BaCdOPo (P63mc) by vdW-DF2 → harmonic average of the effective mass of holes over crystal directions 0.176 m0, G_VRH 15.63 GPa, Hill-averaged Young's modulus 40.94 GPa, elastic stiffness c11 62.87 GPa, elastic stiffness c12 32.81 GPa
thallium niobate (TlNbO₃) (R3m) by TASK → harmonic average of the effective mass of holes over crystal directions 0.577 m0
Cd₂Zn₂S₃Se (R3m) by HLE16 → harmonic average of the effective mass of holes over crystal directions 0.593 m0
Cs₂CaCdBr₆ (Fm3̄m) by DFT (r2SCAN) (remark: doubtful) → harmonic average of the effective mass of holes over crystal directions 1.298 m0
HfSi₃C₄ (P4̄m2) by DFT (PBEsol) (remark: doubtful) → harmonic average of the effective mass of holes over crystal directions 0.733 m0
Al₄SbAsBi₂ (I4̄) by WC → harmonic average of the effective mass of holes over crystal directions 0.096 m0
AuSbO₄ (I4̄) by DFT (PBEsol) → harmonic average of the effective mass of holes over crystal directions 2.285 m0, elastic stiffness c11 114.9 GPa, elastic stiffness c12 -26.76 GPa, elastic stiffness c13 32.80 GPa, elastic stiffness c33 43.08 GPa
InAsO4 (C2221) by DFT (PBEsol) (remark: doubtful: it relaxed to a cell whose proportions differ from the given one's by over 8%) → harmonic average of the effective mass of holes over crystal directions 4.497 m0, G_VRH 10.32 GPa, Hill-averaged Young's modulus 24.79 GPa, ω_max(Γ) of the simulation cell 863.8 1/cm, VRH Poisson's ratio 0.201, longitudinal wave speed cL in a polycrystal 2.434 km s⁻¹